DFT results

24R-silicon carbide [R3m, #160], (0001)-plane biaxial strain: +1% by vdW-DF => calculated lowest direct bandgap 3.104 eV; vs lab value: unstrained SiC (cubic, F-43m): smallest direct gap = 6.0 eV (300 K)